{"compound": "GaAlN2 (gallium aluminum nitride)", "space_group": "Cm", "system": "Cm order with 50% unlike pairs", "method": "GGA-PBEsol", "mean atomic volume [Å³ per atom]": 11}
{"compound": "ilmenite NaSbO3", "space_group": "R-3", "method": "GGA-PBEsol", "static relative permittivity": 8}
{"compound": "Hf2Ni2Sn", "space_group": "P42/mnm", "method": "GGA-PBE", "a [angstrom]": 7.070, "c [angstrom]": 6.748, "experiment": "a = 7.031, c = 6.761 Å (single crystal, X-ray diffraction)"}
{"compound": "cubic perovskite RbFeF3", "method": "LDA+U", "remark": "not the ground state", "net magnetic moment μ [μB per atom]": 0.0, "experiment": "RbFeF3 (phase not stated): saturation moment per atom = 0.103 μB (1.46 K, weak spontaneous moment)"}
{"compound": "enargite-type Cu3PS4", "system": "+2.25% shear strain between [100] and [001]", "method": "GGA-PBEsol", "softest optical mode frequency at q = 0 (negative if unstable) [1/cm]": 65.72}
{"compound": "Sc3AlN4 (scandium aluminum nitride)", "space_group": "Cmmm", "method": "PBEsol+SOC", "calculated E_g [eV]": 0.2}
{"compound": "SnGe2SiO8", "space_group": "P2", "method": "GGA-PBE", "softest optical mode frequency at q = 0 (negative if unstable) [1/cm]": 156.8, "mean high-frequency relative permittivity": 4.484, "long-wavelength refractive index n_∞ averaged over polarisation directions": 2.118}
{"compound": "zinc-blende AlP", "space_group": "F-43m", "method": "PW91", "harmonic mean of the directional hole effective masses [m_e]": 0.345}
{"compound": "TaNbCN", "space_group": "P3m1", "method": "GGA-PBEsol", "density of states within about 0.2 eV of the Fermi energy [states/eV per atom]": 0.506, "Fermi-surface average of v_F [10⁵ m/s]": 3.740}
{"compound": "Sn2GeSiO8", "space_group": "Pm", "system": "+1.5% biaxial strain in the (001) plane", "method": "rigid-ion Morse (force field)", "mean atomic volume [Å³ per atom]": 11}
{"compound": "epsilon-Ag3Sn", "space_group": "Pmmn", "system": "+1.5% biaxial strain in the (010) plane", "method": "DFT-LDA", "density of states within about 0.2 eV of the Fermi energy [states/eV per atom]": 0.273}
{"compound": "TaVP2", "space_group": "P4/mmm", "method": "WC", "remark": "not the ground state", "net magnetic moment μ [μB per atom]": 0.2}